Computed values

Crystal; System; Functional; Mean bond length from Ce to the ligand's carbonyl O [Å]; Mean Ce–O(H2O) bond length [Å]; Number of H-bonds donated by the solute to the outer waters; Number of hydrogen bonds accepted from outer-sphere water molecules
triply charged cation [Ce(CH4N2O)(H2O)7]³⁺ in water; "dodecahedral, doublet, ligand bound by 1 carbonyl O; ligand, in any protonation state: urea"; B3LYP-D4/C-PCM with 12 explicit outer waters; 2.473; 2.580; 12; 3